crystal  symmetry  functional  transverse speed of sound in a polycrystal [km/s]  elastic Debye temperature [K]
trigonal AlInN<sub>2</sub>  #156  DFT (r2SCAN)  3.876  548.5
tetragonal Sn<sub>2</sub>GeC  #115  DFT-PBEsol  2.516  299.8
tetragonal Al<sub>3</sub>AsSb<sub>2</sub>  #119  DFT-PBEsol  2.772  305.9
orthorhombic PbSn<sub>3</sub>SeS<sub>3</sub>  #71  DFT-PBEsol  2.267  257.5